Within r2SCAN meta-GGA, CoGe (space group Pnma) is found to have a mass density of 8.37 g/cc and an E_coh of 4.41 eV/atom. When CoGe (Ni3Sn4 type, C2/m) is measured, the density is 8.24 g/cm³ (pycnometric). Within r2SCAN+rVV10, the lead zirconium oxide Pb2ZrO5 (space group P21/m) is found to have a mass density of 8.58 g/cc, an E_hull (compound itself excluded from the hull) of 37 meV atom⁻¹ and an E_coh of 5.41 eV/atom. Within r2SCAN+rVV10, YRuGaSb3 (space group P1) (no spin) is found to have a mass density of 7.04 g/cc, an E_coh of 4.10 eV/atom and a DOS at the Fermi level of 0.186 per eV per atom. the nickel cobalt scandium fluoride NiCoScF7 (space group Cc) was studied in r2SCAN+U, where its net magnetization equals 0.00 Bohr magnetons per atom. Within r2SCAN meta-GGA, tantalum diantimonide (space group C2/m) is found to have an average volume per atom of 22.7 Å^3/atom. Within r2SCAN+rVV10, Cu2PSe4F (space group P21212) is found to have a net magnetization of 0.00 Bohr magnetons per atom. intermetallic MoNi2Cu (space group Pmmn) was studied in r2SCAN meta-GGA, where its average volume per atom equals 11.9 Å^3/atom. Within r2SCAN meta-GGA, Mn4RuIr2Ga (space group I-4m2) is found to have an elastic shear modulus of 66 GPa and a Young modulus of 175 GPa. the strontium nickel nitride SrNiN (space group Pnma) was studied in r2SCAN meta-GGA (remark: the magnetic order is undecided), where its net magnetization equals 0.11 Bohr magnetons per atom. Within r2SCAN meta-GGA, the barium iron tungsten nitride Ba3FeWN5 (space group P-1) is found to have an average volume per atom of 18.5 Å^3/atom. Within the RPA on a second structure type (on r2SCAN's orbitals), CdGeBi2 (space group I-42d) (type: NaFeO2) is found to have a RPA total energy of the α-NaFeO2-type polymorph relative to this structure of 3 meV atom⁻¹ and an absolute RPA energy difference from the α-NaFeO2-type structure of 3 meV atom⁻¹. ZnGeSiO5 (space group C2/c) was studied in r2SCAN meta-GGA, where its computed band gap equals 3.74 eV. Within r2SCAN meta-GGA, the vanadium nickel silicide V9Ni2Si (space group P-3c1) is found to have a mass density of 6.67 g/cc, an E_hull (compound itself excluded from the hull) of 2 meV atom⁻¹, an E_coh of 4.95 eV/atom and a DOS at the Fermi level of 1.02 per eV per atom. Chevrel-phase YMo6Se8 was studied in r2SCAN meta-GGA, where its elastic shear modulus equals 39 GPa and its Young modulus equals 100 GPa. Ti4FeNi3Pb3Bi (space group R3m) was studied in r2SCAN meta-GGA, where its net magnetization equals 0.00 Bohr magnetons per atom. the yttrium indium nitride Y4InN5 (space group P4/mmm) was studied in r2SCAN meta-GGA, where its net magnetization equals 0.00 Bohr magnetons per atom. the copper iron tungsten oxide Cu3Fe2W2O12 (space group Pn-3) was studied in r2SCAN+U, where its elastic shear modulus equals 105 GPa and its Young modulus equals 270 GPa. NbFeCoGa (space group F-43m) (double counting: fixed, bands: r2scan, kelvin: 600) was studied in r2SCAN+DMFT at 600 K with a fixed double counting, where its minimum of the magnetic-ion character at the VBM and at the CBM (DMFT, 0 if gapless or if the gap is set by a wide band) equals 0.00 %. Within r2SCAN meta-GGA, the iron aluminum oxide FeAlO3 (space group R3c) is found to have a max. AM spin splitting of 0.18 eV and an energy by which the lowest altermagnetic ordering is favored over its best non-AM competitor of 66.6 meV per magnetic atom. The (10-1) surface of Co2GeSi (space group P21) (no spin) was studied in r2SCAN meta-GGA, where its surface energy equals 1.69 J/m². Within r2SCAN+rVV10, Ba5Ti4Ge(BO3)10 (space group R-3c) is found to have an elastic shear modulus of 42 GPa and a Young modulus of 111 GPa. Within r2SCAN meta-GGA, the molybdenum nickel iridium silicide MoNiIrSi2 (space group P21/m) is found to have a mass density of 10.16 g/cc, an E_hull (compound itself excluded from the hull) of 74 meV atom⁻¹, an E_coh of 5.87 eV/atom and a DOS at the Fermi level of 0.49 per eV per atom. GaGe2Te (space group P-3m1) was studied in r2SCAN meta-GGA, where its elastic shear modulus equals 20 GPa and its Young modulus equals 48 GPa. Within PBEsol+DMFT at 600 K with a fixed double counting, Nb2VTeSe8 (space group P21/m) (double counting: fixed, bands: pbesol, kelvin: 600) is found to have a minimum of the magnetic-ion character at the VBM and at the CBM (DMFT, 0 if gapless or if the gap is set by a wide band) of 0.00 %. intermetallic Fe5Pt2 (space group R-3m) was studied in r2SCAN meta-GGA, where its relative increase in magnetic moments upon 1% volume expansion equals 0.39 %. downeyite (selenium dioxide) was studied in r2SCAN+rVV10, where its elastic shear modulus equals 15 GPa and its Young modulus equals 38 GPa. Zn2GaMoO5 (space group R3m) was studied in r2SCAN+U, where its elastic shear modulus equals 52 GPa and its Young modulus equals 142 GPa. A (10-1) slab of silver scandium sulfide AgScS2 (space group C2) was studied in r2SCAN meta-GGA, where its surface energy equals 0.42 J/m². wurtzite CuI (space group P63mc) was studied in r2SCAN meta-GGA, where its mass density equals 5.79 g/cc, its E_hull (compound itself excluded from the hull) equals 24 meV atom⁻¹ and its E_coh equals 2.77 eV/atom. In experiments on CuI (F-43m), the cohesive energy is 125 kcal/mol (thermochemical cycle). In experiments on CuI (phase not stated), the density is 5.67 g/cm³ (cubic crystals). the strontium manganese fluoride SrMnF6 (space group R-3) was studied in r2SCAN meta-GGA, where its elastic shear modulus equals 30 GPa and its Young modulus equals 77 GPa. Within HSE06 hybrid DFT, the calcium nickel scandium oxide CaNiScO4 (space group P2/c) (remark: the magnetic order is undecided) is found to have a max. atomic moment of 0.91 Bohr magnetons, a magnetisation μ_0M of 0.00 T and an energy gain of the FM state over the most stable alternative spin configuration of -1 meV per magnetic atom. Within r2SCAN+rVV10, HfO(C2O4) (space group C2/c) is found to have an enthalpy of formation of -2.13 eV/atom.